First-principles data

Crystal; Space group; System; Method; Result
AgAuTe2; P3m1; -; GGA-PBEsol; "lowest zone-center optical phonon frequency (negative if imaginary) 29.87 cm^-1; phonon-limited basal-plane resistivity at 300 K 55.01 micro-ohm cm; 300 K lattice-scattering resistivity along c 68.67 micro-ohm cm; λ_ep 1.064; electronic mean free path at T = 300 K 2.503 nm"
CuIrW2; I4/mmm; -; GGA-PBEsol; lowest zone-center optical phonon frequency (negative if imaginary) 99.51 cm^-1
magnesium boron nitride; P4/mmm; -; PET-MAD-S 1.6 (machine-learned potential); "lowest zone-center optical phonon frequency (negative if imaginary) 157.4 cm^-1; average lattice thermal conductivity at 300 K 16.88 W/(m·K); lattice thermal conductivity κ_⊥ (normal to c) at 300 K 19.40 W/(m·K); c-axis lattice thermal conductivity at 300 K 11.84 W/(m·K); lattice thermal conductivity (κ_xx + κ_yy + κ_zz)/3 at 300 K with one isotope per element 17.56 W/(m·K)"
Cd4S3SeTe2Zn2; C2; (001) biaxial strain, ε = -1.5%; r²SCAN; lowest zone-center optical phonon frequency (negative if imaginary) 34.82 cm^-1
Cu4PdY; R3m; -; MACE-MPA-0 (machine-learned potential); lowest zone-center optical phonon frequency (negative if imaginary) 78.01 cm^-1
AlAs3Ga3P; Pmm2; uniaxial [010] strain of -1.5%; r²SCAN; "lowest zone-center optical phonon frequency (negative if imaginary) 72.61 cm^-1; one-third of the trace of the high-frequency dielectric tensor 10.05; isotropically averaged refractive index n(λ → ∞) 3.170"
pirquitasite (silver zinc tin sulfide); I-4; under an applied pressure of 4 GPa; GGA-PBEsol; lowest zone-center optical phonon frequency (negative if imaginary) 10.76 cm^-1
AlInO3; R3m; under an applied pressure of 3 GPa; GGA-PBEsol; "lowest zone-center optical phonon frequency (negative if imaginary) 182.5 cm^-1; average lattice thermal conductivity at 300 K 31.83 W/(m·K); lattice thermal conductivity κ_⊥ (normal to c) at 300 K 34.19 W/(m·K); c-axis lattice thermal conductivity at 300 K 27.12 W/(m·K); lattice thermal conductivity (κ_xx + κ_yy + κ_zz)/3 at 300 K with one isotope per element 31.89 W/(m·K)"
FeGa2Si; P63/mmc; -; HSE; lowest zone-center optical phonon frequency (negative if imaginary) 102.1 cm^-1
YZrIn; P63/mmc; -; GGA-PBEsol; lowest zone-center optical phonon frequency (negative if imaginary) -66.86 cm^-1
CoTa2; I4/mcm; (110) biaxial strain, ε = -1%; GGA-PBEsol; lowest zone-center optical phonon frequency (negative if imaginary) 98.26 cm^-1
AsFO; P-1; under an applied pressure of 8 GPa; r2SCAN+D3(BJ); lowest zone-center optical phonon frequency (negative if imaginary) -240.2 cm^-1